{"compound": "orthorhombic SrIrGa3", "space_group": "Cmcm", "method": "r²SCAN", "Ir NQCC (absolute value) [MHz]": 184, "highest nuclear quadrupole resonance frequency of iridium [MHz]": 101}
{"compound": "pyrochlore Cd2Os2O7", "method": "r²SCAN", "zz component of the Os electric-field-gradient tensor in its principal axis system [×10²¹ V/m²]": -2.28, "η of the EFG at Os": 0.21, "Os NQCC (absolute value) [MHz]": 47.4, "highest nuclear quadrupole resonance frequency of osmium [MHz]": 23.9}